Computed values

VO(AsO4) (Pnma); r²SCAN; r2SCAN gap without the coupling: 2.26 eV
ordered Mg0.2Hg0.4Cd0.4Te (I-4m2); r²SCAN; r2SCAN gap without the coupling: 0.69 eV
Rb(NH3)2Br (C2/c); r²SCAN; r2SCAN gap without the coupling: 4.72 eV
C10H12N2O2 (P-1); r²SCAN; r2SCAN gap without the coupling: 2.78 eV
InGa3Te4 (P63mc); r²SCAN; r2SCAN gap without the coupling: 0.58 eV
Li3In(AsO4)2 (C2/m); r²SCAN; r2SCAN gap without the coupling: 3.33 eV
SiAsS (P-1); r²SCAN; r2SCAN gap without the coupling: 1.51 eV
IrAsTe (P213); r²SCAN; r2SCAN gap without the coupling: 1.08 eV
La2OCl3 (C2/m); r²SCAN; r2SCAN gap without the coupling: 1.28 eV
CaLaMgTaO6 (Pc); r²SCAN; r2SCAN gap without the coupling: 4.71 eV
RbCuBeSe2 (rubidium copper beryllium selenide) (Cmme); r²SCAN; r2SCAN gap without the coupling: 2.05 eV
ordered Cs0.25Na0.5Li0.25F (Cmcm); r²SCAN; r2SCAN gap without the coupling: 7.00 eV
Sc3BSe6 (Cmc21); r²SCAN; r2SCAN gap without the coupling: 1.34 eV
HfF4·3H2O (P21/c); r²SCAN; r2SCAN gap without the coupling: 6.79 eV
In2HfF6 (P-3m1); r²SCAN; r2SCAN gap without the coupling: 3.44 eV
C11H9AgCl4N2O2 (P21); r²SCAN; r2SCAN gap without the coupling: 2.52 eV
YAgTe2 (P3m1); r²SCAN; r2SCAN gap without the coupling: 1.34 eV
AgBSe2 (C2/c); r²SCAN; r2SCAN gap without the coupling: 1.22 eV
Mg6SiO8 (Fm-3m); r²SCAN; r2SCAN gap without the coupling: 5.86 eV
K5Pb3As3 (potassium lead arsenide) (Pnma); r²SCAN; r2SCAN gap without the coupling: 1.06 eV
Mg3CrH8 (P212121); r²SCAN; r2SCAN gap without the coupling: 2.07 eV
C15H22O (P21); r²SCAN; r2SCAN gap without the coupling: 3.47 eV
RbHCl2 (R-3m); r²SCAN; r2SCAN gap without the coupling: 6.02 eV
C8H14N6S2Zn (P-1); r²SCAN; r2SCAN gap without the coupling: 1.83 eV
Rb12O5F2 (C2/m); r²SCAN; r2SCAN gap without the coupling: 1.33 eV
Fr4AgBr3 (francium silver bromide) (Cmmm); r²SCAN; r2SCAN gap without the coupling: 2.15 eV
ScMo2O7F (P2/c); r²SCAN; r2SCAN gap without the coupling: 2.95 eV
ordered Rb0.5K0.5N3 (I422); r²SCAN; r2SCAN gap without the coupling: 4.69 eV
Fr2ThO3 (C2/m); r²SCAN; r2SCAN gap without the coupling: 3.05 eV
PON3H6 (P21/c); r²SCAN; r2SCAN gap without the coupling: 5.43 eV
La2O2(O2) (Immm); r²SCAN; r2SCAN gap without the coupling: 3.40 eV
CsRb2AsS4 (I-42m); r²SCAN; r2SCAN gap without the coupling: 2.43 eV